When Au5Y (No. 123) is calculated with r2SCAN, the resistivity times mean free path, ρλ (along c) is 12.57 10⁻¹⁶ Ω m². When CuGeHf (No. 187) (keeping the HfCuSn lattice) is calculated with PBEsol, the resistivity times mean free path, ρλ (along c) is 25.32 10⁻¹⁶ Ω m². When AuInPd2Sn (No. 156) is calculated with PBEsol, the resistivity times mean free path, ρλ (along c) is 15.86 10⁻¹⁶ Ω m². When Sn2Sr (No. 141) is calculated with r2SCAN, the resistivity times mean free path, ρλ (along c) is 20.27 10⁻¹⁶ Ω m². We ran TASK on bcc vanadium metal (uniaxially strained by +0.75% along [111]) and found that its resistivity times mean free path, ρλ (along c) is 3.474 10⁻¹⁶ Ω m². When tantalum digermanide (No. 129) is calculated with r2SCAN, the resistivity times mean free path, ρλ (along c) is 50.58 10⁻¹⁶ Ω m². When CuNiSi2Y (No. 119) is calculated with r2SCAN, the resistivity times mean free path, ρλ (along c) is 8.439 10⁻¹⁶ Ω m². We ran PBEsol on CuW5 (No. 123) and found that its resistivity times mean free path, ρλ (along c) is 10.43 10⁻¹⁶ Ω m². We ran r2SCAN on ordered Ta2Ge0.5Si0.5 (No. 97) (keeping the Hf4GeSi lattice) and found that its resistivity times mean free path, ρλ (along c) is 12.86 10⁻¹⁶ Ω m². We ran SOGGA on W2MoPt (P4/mmm) and found that its resistivity times mean free path, ρλ (along c) is 6.347 10⁻¹⁶ Ω m². When platinum monoboride (No. 164) is calculated with r2SCAN, the resistivity times mean free path, ρλ (along c) is 96.42 10⁻¹⁶ Ω m². We ran r2SCAN on Cu4LaPt (No. 187) (keeping the SrPtCu4 lattice) and found that its resistivity times mean free path, ρλ (along c) is 9.882 10⁻¹⁶ Ω m². When MoB2 (I41/amd) is calculated with r2SCAN, the resistivity times mean free path, ρλ (along c) is 10.23 10⁻¹⁶ Ω m². When HfSbTi (No. 129) is calculated with r2SCAN, the resistivity times mean free path, ρλ (along c) is 31.48 10⁻¹⁶ Ω m². When AlB2-type niobium diboride (No. 191) is calculated with PBEsol, the resistivity times mean free path, ρλ (along c) is 5.831 10⁻¹⁶ Ω m². We ran r2SCAN on Ge2Mo3Zr (No. 107) (keeping the ZrTi3Ge2 lattice) and found that its resistivity times mean free path, ρλ (along c) is 10.54 10⁻¹⁶ Ω m². We ran r2SCAN on AlTi2 (No. 194) and found that its resistivity times mean free path, ρλ (along c) is 9.819 10⁻¹⁶ Ω m². We ran PBEsol on CaCu2Au3 (P6/mmm) (on the lattice of CaCu2Zn3) and found that its resistivity times mean free path, ρλ (along c) is 7.679 10⁻¹⁶ Ω m². When Al2ScSn (No. 123) is calculated with PBEsol, the resistivity times mean free path, ρλ (along c) is 7.895 10⁻¹⁶ Ω m². When Al2AuLaZn (No. 119) is calculated with PBEsol, the resistivity times mean free path, ρλ (along c) is 11.94 10⁻¹⁶ Ω m². We ran PBEsol on B2CaCu3 (No. 191) and found that its resistivity times mean free path, ρλ (along c) is 7.537 10⁻¹⁶ Ω m². We ran r2SCAN on AlMgSr (No. 129) and found that its resistivity times mean free path, ρλ (along c) is 73.91 10⁻¹⁶ Ω m². We ran r2SCAN on B2IrLaRu (No. 119) and found that its resistivity times mean free path, ρλ (along c) is 33.83 10⁻¹⁶ Ω m². When Ti4IrAg (P4/mmm) is calculated with r2SCAN, the resistivity times mean free path, ρλ (along c) is 27.12 10⁻¹⁶ Ω m².